DFT results

With PBEsol, we obtain for wurtzite GaN co-doped with Sr (8.33% of cation sites) and Zr (8.33% of cation sites) (stress-free, Ga40Sr4Zr4N48 SQS supercell, one configuration) (remark: not checked against measurements) an electromechanical coupling kt² of 2.4 %. Calculations on Ca-doped wurtzite ZnS with Ca on 8.33% of cation sites (stress-free, Zn44Ca4S48 SQS supercell, one configuration) with HSE06 (remark: not checked against measurements) yield an electromechanical coupling kt² of 2.2 %. With LDA, we obtain for Cd-doped wurtzite ZnO with Cd on 8.33% of cation sites ((0001) thin film under +3% biaxial strain, one quasirandom Zn44Cd4O48 supercell) (remark: not checked against measurements) an electromechanical coupling kt² of 17.2 %. With r2SCAN+rVV10, we obtain for w-ZnO with 8.33% S on the anion sublattice (σ = 0, Zn48O44S4 supercell) (remark: not checked against measurements) an electromechanical coupling kt² of 7.6 %. Calculations on wurtzite GaN with Ca on 16.7% of the cation sites and Si on 16.7% of the cation sites ((0001) film at 0% biaxial strain, one quasi-random Ga32Ca8Si8N48 cell) with r2SCAN+rVV10 (remark: not checked against measurements) yield an electromechanical coupling kt² of 1.8 %.